formula; space group; method; result
orthorhombic Pd3Rh3Sc2; Pmmm, orthorhombic; r2SCAN; "average partial charge on scandium by Bader partitioning 1.63 e; average partial charge on rhodium by Bader partitioning -0.54 e; average partial charge on palladium by Bader partitioning -0.54 e"
tetragonal O4PdRa2; I4/mmm, tetragonal; r2SCAN; "average partial charge on radium by Bader partitioning 1.60 e; average partial charge on palladium by Bader partitioning 1.38 e; average partial charge on oxygen by Bader partitioning -1.14 e"
orthorhombic AgSr; Cmcm, orthorhombic; r2SCAN; "average partial charge on strontium by Bader partitioning 1.29 e; average partial charge on silver by Bader partitioning -1.29 e"
monoclinic Na2PaSb2Se6; C2/m, monoclinic; r2SCAN+rVV10; "average partial charge on sodium by Bader partitioning 0.86 e; average partial charge on protactinium by Bader partitioning 2.08 e; average partial charge on antimony by Bader partitioning 1.08 e; average partial charge on selenium by Bader partitioning -0.99 e"
hexagonal KPZn; P63/mmc, hexagonal; r2SCAN; "average partial charge on potassium by Bader partitioning 0.77 e; average partial charge on zinc by Bader partitioning 0.44 e; average partial charge on phosphorus by Bader partitioning -1.21 e"
orthorhombic Sr2GaCmO5; Fmmm, orthorhombic; r2SCAN; "average partial charge on strontium by Bader partitioning 1.59 e; average partial charge on gallium by Bader partitioning 1.82 e; average QTAIM charge on Cm 2.06 e; average partial charge on oxygen by Bader partitioning -1.41 e"
monoclinic O10Sc2Se2Te; P21/c, monoclinic; r2SCAN; "average partial charge on scandium by Bader partitioning 2.19 e; average partial charge on tellurium by Bader partitioning 2.43 e; average partial charge on selenium by Bader partitioning 2.58 e; average partial charge on oxygen by Bader partitioning -1.20 e"
tetragonal HgPb2Tl2; I4/mmm, tetragonal; r2SCAN; "average partial charge on mercury by Bader partitioning -0.22 e; average partial charge on thallium by Bader partitioning 0.13 e; average partial charge on lead by Bader partitioning -0.02 e"
orthorhombic IrNiSn2; Pmma, orthorhombic; r2SCAN; "average partial charge on nickel by Bader partitioning -0.38 e; average partial charge on iridium by Bader partitioning -0.92 e; average partial charge on tin by Bader partitioning 0.65 e"
monoclinic Br12Ce2Tl5; C2/m, monoclinic; r2SCAN+U; "average partial charge on thallium by Bader partitioning 0.76 e; average partial charge on cerium by Bader partitioning 1.98 e; average partial charge on bromine by Bader partitioning -0.65 e"
orthorhombic CaSe3Zr; Pnma, orthorhombic; r2SCAN+rVV10; "average partial charge on calcium by Bader partitioning 1.53 e; average partial charge on zirconium by Bader partitioning 2.05 e; average partial charge on selenium by Bader partitioning -1.19 e"
orthorhombic FeMn5Nb6; Immm, orthorhombic; r2SCAN; "average partial charge on niobium by Bader partitioning 0.73 e; average partial charge on manganese by Bader partitioning -0.73 e; average partial charge on iron by Bader partitioning -0.74 e"
tetragonal Rh5V4; I4/mmm, tetragonal; r2SCAN; "average partial charge on vanadium by Bader partitioning 0.90 e; average partial charge on rhodium by Bader partitioning -0.72 e"
tetragonal Cu2PdZn; P4/mmm, tetragonal; r2SCAN; "average partial charge on palladium by Bader partitioning -0.49 e; average partial charge on copper by Bader partitioning 0.05 e; average partial charge on zinc by Bader partitioning 0.39 e"
LiNbO3-type ZnGeO3; R3c; r2SCAN; "average partial charge on zinc by Bader partitioning 1.37 e; average partial charge on germanium by Bader partitioning 2.55 e; average partial charge on oxygen by Bader partitioning -1.31 e"
rhombohedral Cl6In2LaNa; R3, rhombohedral; r2SCAN+rVV10; "average partial charge on sodium by Bader partitioning 0.89 e; average partial charge on lanthanum by Bader partitioning 2.11 e; average partial charge on indium by Bader partitioning 0.81 e; average partial charge on chlorine by Bader partitioning -0.77 e"